Calculated properties

| Formula | Symmetry | System | Functional | Result | lab value |
|---|---|---|---|---|---|
| ordered Cu2ZnSnTe0.5S2.5Se | P1 | distant pair | MACE-MPA-0+D3(BJ) (machine-learned potential) | binding energy Eb of the defect pair (negative for attraction) -0.102 eV | - |
| chalcopyrite MgSiP2 | I-42d | Y substituting for Mg, 1 in 10 | r²SCAN | calculated maximum bandgap in the neighbourhood of the Fermi energy 1.549 eV; calculated energy of the lowest unoccupied state relative to the highest occupied state 0.000 eV | undoped MgSiP2 (chalcopyrite, I-42d): band gap = 2.03 eV (298 K, pseudodirect, E perpendicular to c, photoconductivity) |